DFT results

formula	symmetry	theory	result
AlAm₃O₅	I4/mcm, no. 140	r2SCAN	magnetisation 1.87 T; spin polarisation at Fermi level 100 %
AgV₄Se₈	F4̄3m, no. 216	r2SCAN	magnetisation 0.26 T; spin polarisation at Fermi level 31 %
Cs₂CaPuBr₆	Fm3̄m, no. 225	r2SCAN+rVV10	magnetisation 0.18 T
Y₃ScZn₂	P4/mmm, no. 123	r2SCAN	magnetisation 0.18 T; spin polarisation at Fermi level 39 %